DFT results

| compound | system | theory | remark | W 4f7/2 XPS peak position on a Fermi-referenced binding-energy scale calibrated with one measured line [eV] | W 4f7/2 binding energy shift relative to the substrate peak [eV] | W 4f7/2 CLS in the initial-state approximation, relative to the substrate peak [eV] | W 4f7/2 core-level shift from the substrate line (final-state part only) [eV] |
|---|---|---|---|---|---|---|---|
| bare W(110) | surface W atom (bonded to 10 W, and to Cl and Mo of the adsorbate; 0.1 Å above the adsorbate-free surface's top heavy atom; one of 2 alike) beside reacted MoOCl4 (split into Cl2Mo (on W), O (on W) and 2 × Cl (on W)), coverage 0.88 per nm² | r2SCAN ΔSCF on r2SCAN+rVV10 geometries | its lab check passed, but had no case like this; other products may be lower | 31.48 | 0.09 | 0.24 | -0.15 |